crystal & space group & method & incompressibility [GPa] \\
\hline
ordered ScSe0.8S0.2 & R-3m, No. 166 & r2SCAN+rVV10 & 94 \\
NiScY2 & Pnma, No. 62 & r2SCAN & 57 \\